Nb2MoVS8 (space group Pmm2), neutral Nb vacancy (site 2 of 2), 24-atom cell by PBEsol+DMFT → largest lasting moment of a d shell in the paramagnet 0.583 μB, largest instantaneous moment of a d shell 1.817 μB
Nb₁₃Au₃ (space group Pmmm), neutral Au_Nb defect (site 3 of 6), 32 atoms/cell by r2SCAN meta-GGA → density of states within about 0.4 eV of the Fermi level 0.957 states/eV per atom
IrCo₄Al₅ (space group Cmmm), neutral Co_Al defect (next to 6 Al, 6 Co and 2 Ir), 40-atom supercell, elemental reference states by mBEEF (remark: doubtful: it includes the strain energy of another functional's geometry) → defect formation energy 1.40 eV
Zn6S2SeTe3 (space group Cm), neutral S interstitial, 36-atom cell by DD-PBE0+SOC → theoretical widest gap near the Fermi level 1.714 eV, theoretical gap between filled and empty levels 1.714 eV